the aqueous cleavage of the Si-O bond of Si(CH3)3-OSi(OH)3 (a cluster model of a silylated oxide or low-k film) by water (helped by NH3) (microsolvated by 3 additional H2O, c(etchant) = 1 mol/L, direct path without an adduct) was studied in ωB97M-V/SMD//B3LYP-D4 (remark: this method missed its lab check), where its Gibbs free energy of the reactant complex relative to the separated reactants at 25 °C equals 17.0 kJ/mol, its Gibbs energy of the transition state relative to the separated reactants (Si-O forms, Si-O breaks and H transfer, 25 °C) equals 89.9 kJ/mol and its G(product complex) − G(separated reactants) at 25 °C equals 27.6 kJ/mol.
Within LC-ωPBE-D3(BJ)/SMD//B3LYP-D4, the Ge(OH)3-OSi(OH)3 + OH⁻ reaction (aqueous, Ge-O cleavage, SiGe oxide cluster model) (3 additional explicit H₂O, etchant at 1 mol L⁻¹, associative reaction path) (remark: this method missed its lab check) is found to have a Gibbs free energy of the reactant complex relative to the separated reactants at 25 °C of -19.9 kJ/mol, a Gibbs free energy of the first transition state (Ge-O bond formation and H transfer) relative to the separated reactants at 25 °C of -3.5 kJ/mol, a ΔG of the adduct intermediate with respect to the separate reactants at 25 °C of -28.1 kJ/mol, a Gibbs energy at 25 °C of the second transition state, where the germanium–oxygen bond breaks, referenced to infinitely separated reactants of 3.3 kJ/mol and a G(product complex) − G(separated reactants) at 25 °C of -11.6 kJ/mol.
Si-F hydrolysis of SiH(SiH3)2-F by H2O (halogen-etched Si cluster model, aqueous) (associative reaction in pure water with 3 more waters included explicitly) was studied in ωB97M-V/SMD//B3LYP-D4 (remark: this method missed its lab check), where its Gibbs free energy of the reactant complex relative to the separated reactants at 25 °C equals 17.2 kJ/mol, its ΔG of the adduct intermediate with respect to the separate reactants at 25 °C equals 68.8 kJ/mol and its G(product complex) − G(separated reactants) at 25 °C equals 29.6 kJ/mol.
Ga(OH)2(H2O)–PH2 + H3O⁺(aq) (Ga–P acid hydrolysis, GaP cluster model) (reactants plus 4 explicit H2O, etchant conc. 1 M, hydrolysis route) was studied in PBE0-D3(BJ)/SMD//B3LYP-D4 (remark: this method missed its lab check; includes the metal's uptake of water; the metal may hold too few waters), where its Gibbs free energy of the reactant complex relative to the separated reactants at 25 °C equals -29.1 kJ/mol, its ΔG‡ of the first step (H transfer) measured from the separated reactants at 25 °C equals 27.9 kJ/mol, its Gibbs free energy of the intermediate (bond intact, no new ligand other than water on the metal) relative to the separated reactants at 25 °C equals -5.0 kJ/mol and its G(product complex) − G(separated reactants) at 25 °C equals -20.3 kJ/mol.
Within ωB97M-V/SMD//B3LYP-D4, the aqueous reaction of OH⁻ and N(CH3)4⁺ with Si(NHSiH3)2(OH)-NHSiH3 (a model cluster for Si3N4) that breaks the Si–N bond (extra explicit H2O: 3, etchant: 1 mol/L, preassociated, mechanism: associative) (remark: this method missed its lab check) is found to have a Gibbs free energy of the reactant complex relative to the separated reactants at 25 °C of -16.4 kJ/mol, a ΔG‡(TS1) vs. separated reactants (Si–O formation, 25 °C) of 39.8 kJ/mol, a ΔG of the first intermediate (adduct) vs. separated reactants at 25 °C of 12.4 kJ/mol, a Gibbs free energy of the second transition state (H transfer) relative to the separated reactants at 25 °C of 44.3 kJ/mol, a Gibbs free energy of the second intermediate (adduct) relative to the separated reactants at 25 °C of 38.8 kJ/mol and a G(product complex) − G(separated reactants) at 25 °C of -40.9 kJ/mol.
Within r2SCAN-D4/SMD//B3LYP-D4, the aqueous cleavage of the Ge-H bond of GeH(GeH3)2-H (a cluster model of germanium) by water (1 further explicit water, in pure water, direct path with no adduct) (remark: this method missed its lab check) is found to have a Gibbs free energy of the reactant complex relative to the separated reactants at 25 °C of 17.9 kJ/mol, a transition-state Gibbs energy with respect to the separated reactants at 25 °C (Ge-O bond forming, Ge-H bond breaking, hydrogen transfer) of 202.0 kJ/mol and a G(product complex) − G(separated reactants) at 25 °C of 19.8 kJ/mol.
Within ωB97M-V/C-PCM//B3LYP-D4, the reaction in which peracetic acid oxidizes the Ge–Si bond of the SiGe model cluster GeHF2–SiH3 in water (reactants plus 3 explicit H2O, etchant conc. 1 M, multistep oxidative route) (remark: this method missed its lab check) is found to have a Gibbs free energy of the reactant complex relative to the separated reactants at 25 °C of 19.6 kJ/mol, a Gibbs free energy of the intermediate (bond intact) relative to the separated reactants at 25 °C of 77.5 kJ/mol, a Gibbs energy of the second transition state relative to the separated reactants (2 Ge-O bonds form, Ge-Si breaks, O-O breaks and 2 H transfers, 25 °C) of 86.9 kJ/mol and a G(product complex) − G(separated reactants) at 25 °C of -434.8 kJ/mol.
H2O2-mediated Si–Si oxidation in water at the SiH(OH)-Si edge unit of a Si(100) cluster model (ten-atom Si cage, dangling bonds saturated with hydrogen) (reactants plus 3 explicit H2O, etchant conc. 1 M, multistep oxidative route) was studied in ωB97M-V/SMD//B3LYP-D4 (remark: this method missed its lab check), where its Gibbs free energy of the reactant complex relative to the separated reactants at 25 °C equals 22.6 kJ/mol, its ΔG of the first intermediate (adduct) vs. separated reactants at 25 °C equals 71.9 kJ/mol, its Gibbs free energy of the second transition state (H transfer) relative to the separated reactants at 25 °C equals 77.6 kJ/mol, its Gibbs free energy of the second intermediate (adduct) relative to the separated reactants at 25 °C equals 70.6 kJ/mol, its Gibbs energy of the third transition state relative to the separated reactants (Si-O forms, Si-Si breaks, O-O breaks and 3 H transfers, 25 °C) equals 84.6 kJ/mol and its G(product complex) − G(separated reactants) at 25 °C equals -484.7 kJ/mol.
ethylenediamine-mediated hydrolysis of the organosilicate low-k model compound Si(OSiH3)2(CH3)–OSiH3 at its Si–O bond in aqueous medium (3 additional explicit H₂O, etchant at 1 mol L⁻¹, associative reaction path) was studied in r2SCAN-D4/SMD//B3LYP-D4 (remark: this method missed its lab check), where its Gibbs free energy of the reactant complex relative to the separated reactants at 25 °C equals 28.9 kJ/mol, its Gibbs free energy of the first transition state (Si-O bond formation and H transfer) relative to the separated reactants at 25 °C equals 55.1 kJ/mol, its ΔG of the adduct intermediate with respect to the separate reactants at 25 °C equals 38.5 kJ/mol, its Gibbs energy at 25 °C of the second transition state, where the silicon–oxygen bond breaks, referenced to infinitely separated reactants equals 49.6 kJ/mol and its G(product complex) − G(separated reactants) at 25 °C equals 8.1 kJ/mol.
Within PBE0-D3(BJ)/SMD//B3LYP-D4, the reaction of Si(OH)3–OSi(OH)3 (model compound for SiO2) with HF and the H3O⁺ ion that cleaves the Si–O linkage in water (extra explicit H2O: 3, etchant: 1 mol/L, preassociated, mechanism: associative) (remark: this method missed its lab check) is found to have a Gibbs free energy of the reactant complex relative to the separated reactants at 25 °C of 8.5 kJ/mol, a free energy of TS1 with respect to the isolated reactants at 25 °C (Si–F formation with 2 H transfers) of 58.3 kJ/mol, a ΔG of the first intermediate (adduct) vs. separated reactants at 25 °C of 14.9 kJ/mol, a TS2 free energy vs. free reactants (2 H transfers, 25 °C) of 36.9 kJ/mol, a Gibbs free energy of the second intermediate (adduct) relative to the separated reactants at 25 °C of 27.9 kJ/mol and a G_rel of the 3rd TS (H transfer, T = 25 °C, zero at separated reactants) of 36.0 kJ/mol.
the aqueous cleavage of the Si-O bond of Si(OSi(OH)3)2(OH)-OSi(OH)3 (a cluster model of SiO2) by HF with H3O⁺ (extra explicit H2O: 3, etchant: 1 mol/L, preassociated, mechanism: associative) was studied in r2SCAN-D4/SMD//B3LYP-D4 (remark: this method missed its lab check), where its Gibbs free energy of the reactant complex relative to the separated reactants at 25 °C equals 16.6 kJ/mol, its Gibbs free energy of the first transition state (Si-F bond formation and H transfer) relative to the separated reactants at 25 °C equals 59.8 kJ/mol, its ΔG of the adduct intermediate with respect to the separate reactants at 25 °C equals 47.4 kJ/mol, its G(TS2) − G(separated reactants) for Si–O bond breaking with H transfer at 25 °C equals 52.7 kJ/mol and its G(product complex) − G(separated reactants) at 25 °C equals 9.8 kJ/mol.
the aqueous cleavage of the Ge-F bond of [GeF4-F]⁻ by acid hydrolysis with H3O⁺ (3 further explicit waters, etchant at 1 mol/L, associative path) was studied in ωB97M-V/C-PCM//B3LYP-D4 (remark: this method missed its lab check), where its Gibbs free energy of the reactant complex relative to the separated reactants at 25 °C equals 27.9 kJ/mol, its ΔG of the adduct intermediate with respect to the separate reactants at 25 °C equals 14.9 kJ/mol, its free energy at 25 °C of the transition state TS2 for Ge–F cleavage with 2-fold H transfer relative to the reactants at infinite separation equals 58.2 kJ/mol and its G(product complex) − G(separated reactants) at 25 °C equals 21.3 kJ/mol.
the aqueous cleavage of the Sn-O bond of Sn(OH)3-OZn(OH)(H2O)2 (a cluster model of an oxide of In, Ga, Zn or Sn, such as IGZO or ITO) by OH⁻ (reactants plus 3 explicit H2O, etchant conc. 1 M, hydrolysis route) was studied in PBE0-D3(BJ)/SMD//B3LYP-D4 (remark: this method missed its lab check; includes the metal's uptake of water; the metal may hold too few waters; forms with a further bridge, which can be much lower, were left out), where its Gibbs free energy of the reactant complex relative to the separated reactants at 25 °C equals -117.1 kJ/mol, its ΔG‡ (Sn–O cleavage, 25 °C, vs. separated reactants) equals -66.8 kJ/mol and its G(product complex) − G(separated reactants) at 25 °C equals -102.4 kJ/mol.
Si–Si bond cleavage in the silicon cluster model Si(SiH3)2(OH)-SiH3 by OH⁻ in the presence of N(CH3)4⁺ in aqueous solution (extra explicit H2O: 3, etchant: 1 mol/L, preassociated, mechanism: associative) was studied in ωB97M-V/C-PCM//B3LYP-D4 (remark: this method missed its lab check), where its Gibbs free energy of the reactant complex relative to the separated reactants at 25 °C equals -27.5 kJ/mol, its ΔG‡(TS1) vs. separated reactants (Si–O formation, 25 °C) equals 20.4 kJ/mol, its ΔG of the first intermediate (adduct) vs. separated reactants at 25 °C equals -6.8 kJ/mol, its G_rel of the second TS (Si–Si bond rupture, 25 °C, zero at the isolated reactants) equals -1.2 kJ/mol, its G_rel of intermediate 2 after bond scission and attachment of a new group to the center (25 °C, reference: separated reactants) equals -25.6 kJ/mol and its G_rel of the 3rd TS (H transfer, T = 25 °C, zero at separated reactants) equals -19.8 kJ/mol.
the aqueous cleavage of the Si-O bond of Si(OH)2-O in the ring Si(OH)2O(Si(OH)2O) (a cluster model of strained SiO2) by HF (3 additional explicit H₂O, etchant at 1 mol L⁻¹, associative reaction path) was studied in DLPNO-CCSD(T)/CBS//B3LYP-D4 plus ωB97M-V/SMD solvation (remark: this method missed its lab check), where its Gibbs free energy of the reactant complex relative to the separated reactants at 25 °C equals 15.4 kJ/mol, its Gibbs free energy of the first transition state (Si-F bond formation and H transfer) relative to the separated reactants at 25 °C equals 33.1 kJ/mol, its ΔG of the adduct intermediate with respect to the separate reactants at 25 °C equals -14.6 kJ/mol and its G(product complex) − G(separated reactants) at 25 °C equals -98.0 kJ/mol.
the reaction in water in which H2O2, acting with the H3O⁺ cation, oxidizes the In–As bond of In(OH)2(H2O)-AsH2 (a molecular model of InAs) (stepwise oxidation by 1 molar preassociated etchant with 3 added explicit waters) was studied in r2SCAN-D4/SMD//B3LYP-D4 (remark: this method missed its lab check; includes the metal's uptake of water; the metal may hold too few waters), where its Gibbs free energy of the reactant complex relative to the separated reactants at 25 °C equals -64.2 kJ/mol, its Gibbs energy of the first transition state relative to the separated reactants (As-O forms, O-O breaks and 2 H transfers, 25 °C) equals 4.4 kJ/mol, its Gibbs energy of the first intermediate relative to the separated reactants (with the bond whole and no new group other than water on the metal after the oxidant has split, 25 °C) equals -308.6 kJ/mol, its TS2 free energy vs. free reactants (2 H transfers, 25 °C) equals -306.7 kJ/mol, its Gibbs energy of the second intermediate relative to the separated reactants (with the bond whole and no new group other than water on the metal after the oxidant has split, 25 °C) equals -320.0 kJ/mol and its TS3 free energy referenced to the free reactants (In-O bond making, 25 °C) equals -308.0 kJ/mol.
Si–Si bond cleavage by water in the Si cluster model Si(OH)2F-SiH3 in the aqueous phase (associative reaction in pure water with 3 more waters included explicitly) was studied in ωB97M-V/SMD//B3LYP-D4 (remark: this method missed its lab check), where its Gibbs free energy of the reactant complex relative to the separated reactants at 25 °C equals 9.1 kJ/mol, its Gibbs free energy of the first transition state (Si-O bond formation and H transfer) relative to the separated reactants at 25 °C equals 55.9 kJ/mol, its ΔG of the adduct intermediate with respect to the separate reactants at 25 °C equals 51.5 kJ/mol, its free energy of the second transition state (Si–Si bond breaking, 3 hydrogen transfers) with respect to the isolated reactants at 25 °C equals 84.3 kJ/mol and its G(product complex) − G(separated reactants) at 25 °C equals -108.0 kJ/mol.
the rupture of the Si–N linkage of SiF3–NHSiH3 (a molecular model of silicon nitride) on reaction with the F⁻ ion in water (no further explicit waters, etchant at 1 mol/L, associative path) was studied in PBE0-D3(BJ)/SMD//B3LYP-D4 (remark: this method missed its lab check; with so few waters the separated reactants lie too high, so the etchant seems too reactive), where its Gibbs free energy of the reactant complex relative to the separated reactants at 25 °C equals -27.3 kJ/mol, its ΔG‡(TS1) vs. separated reactants (Si–F formation, 25 °C) equals -8.5 kJ/mol, its ΔG of the adduct intermediate with respect to the separate reactants at 25 °C equals -111.0 kJ/mol and its G(product complex) − G(separated reactants) at 25 °C equals 107.1 kJ/mol.
Ge-Ge bond cleavage by HF in the germanium cluster model GeH(GeH3)F-GeH3 in water (3 additional explicit H₂O, etchant at 1 mol L⁻¹, associative reaction path) was studied in ωB97M-V/SMD//B3LYP-D4 (remark: this method missed its lab check), where its Gibbs free energy of the reactant complex relative to the separated reactants at 25 °C equals 25.0 kJ/mol, its ΔG of the first intermediate (adduct) vs. separated reactants at 25 °C equals 46.1 kJ/mol, its G_rel of intermediate 2 after bond scission and attachment of a new group to the center (25 °C, reference: separated reactants) equals 144.5 kJ/mol and its G(product complex) − G(separated reactants) at 25 °C equals 8.8 kJ/mol.
the aqueous cleavage of the Si-Si bond of SiH(OSiH3)(SiH3)-SiH3 (a cluster model of silicon's native oxide) by HF (3 additional explicit H₂O, etchant at 1 mol L⁻¹, associative reaction path) was studied in PBE0-D3(BJ)/SMD//B3LYP-D4 (remark: this method missed its lab check), where its Gibbs free energy of the reactant complex relative to the separated reactants at 25 °C equals 29.1 kJ/mol, its free energy of TS1 with respect to the isolated reactants at 25 °C (Si–F formation with 2 H transfers) equals 55.7 kJ/mol, its ΔG of the adduct intermediate with respect to the separate reactants at 25 °C equals 46.3 kJ/mol, its free energy of the second transition state (Si–Si bond breaking, 2 hydrogen transfers) with respect to the isolated reactants at 25 °C equals 90.0 kJ/mol and its G(product complex) − G(separated reactants) at 25 °C equals -51.9 kJ/mol.
Within r2SCAN-D4/SMD//B3LYP-D4, cleavage of the Si–O bond in Si(CH3)3-OSiH3, a molecular model of low-k organosilicate glass, by aqueous HF + H3O⁺ (microsolvated by 3 additional H2O, c(preassociated etchant) = 1 mol/L, direct path without an adduct) (remark: this method missed its lab check) is found to have a Gibbs free energy of the reactant complex relative to the separated reactants at 25 °C of 23.9 kJ/mol, a Gibbs free energy of the transition state (Si–F formation, Si–O cleavage, 3 H transfers) relative to the separated reactants at 25 °C of 85.5 kJ/mol and a G(product complex) − G(separated reactants) at 25 °C of 12.8 kJ/mol.
Within LC-ωPBE-D3(BJ)/SMD//B3LYP-D4, the aqueous cleavage of the Sn-O bond of Sn(OH)3-OSn(OH)3 (a cluster model of SnO2) by OH⁻ (3 further explicit waters, etchant at 1 mol/L, hydrolysis) (remark: this method missed its lab check; includes the metal's uptake of water; the metal may hold too few waters; forms with a further bridge, which can be much lower, were left out) is found to have a Gibbs free energy of the reactant complex relative to the separated reactants at 25 °C of -122.6 kJ/mol, a ΔG‡ (Sn–O cleavage, 25 °C, vs. separated reactants) of -79.1 kJ/mol and a G(product complex) − G(separated reactants) at 25 °C of -87.4 kJ/mol.
the Zr(OH)3-OZr(OH)3 + HF2⁻ + NH4⁺ reaction (aqueous, Zr-O cleavage, ZrO2 cluster model) (1 M pre-complexed etchant, +3 explicit H2O, new metal-ligand bond forms first) was studied in ωB97M-V/C-PCM//B3LYP-D4 (remark: this method missed its lab check; includes the metal's uptake of water; the metal may hold too few waters; forms with a further bridge, which can be much lower, were left out), where its Gibbs free energy of the reactant complex relative to the separated reactants at 25 °C equals -56.8 kJ/mol, its ΔG‡(TS1) vs. separated reactants (Zr–F formation, 25 °C) equals -51.6 kJ/mol, its relative Gibbs energy of intermediate 1 (bond intact, new group other than H2O on the metal center, 25 °C, separated reactants = 0) equals -135.5 kJ/mol, its TS2 free energy vs. free reactants (2 H transfers, 25 °C) equals -89.6 kJ/mol, its ΔG of the second intermediate vs. separated reactants (bond intact, new ligand other than H2O on the metal, 25 °C) equals -123.5 kJ/mol and its G_rel of intermediate 3 (bond intact, new non-H2O ligand on metal, zero at separated reactants, 25 °C) equals -204.4 kJ/mol.
Ge–H bond scission by OH⁻(aq) in the GeH(GeH3)2-H cluster model of germanium (no further explicit waters, etchant at 1 mol/L, direct path with no adduct) was studied in ωB97M-V/C-PCM//B3LYP-D4 (remark: this method missed its lab check; with so few waters the separated reactants lie too high, so the etchant seems too reactive), where its Gibbs free energy of the reactant complex relative to the separated reactants at 25 °C equals 16.1 kJ/mol, its relative Gibbs energy ΔG of the intermediate (bond cleaved, incoming group bound to the central atom, 25 °C, separated reactants as zero) equals 36.0 kJ/mol, its Gibbs free energy of the second transition state (H transfer) relative to the separated reactants at 25 °C equals 40.5 kJ/mol and its G(product complex) − G(separated reactants) at 25 °C equals -3.8 kJ/mol.